Calculated properties

r²SCAN with spin–orbit coupling run on Ni3Pd [I4/mmm] finished: orbital moment of Pd for c-axis magnetisation = 0.028 Bohr magnetons, orbital magnetic moment of palladium with spins along the a axis = 0.029 Bohr magnetons
r²SCAN with spin–orbit coupling run on Mn2ZnGe [P4/mmm] finished: orbital moment of Mn for c-axis magnetisation = 0.016 Bohr magnetons, orbital magnetic moment of manganese with spins along the a axis = 0.011 Bohr magnetons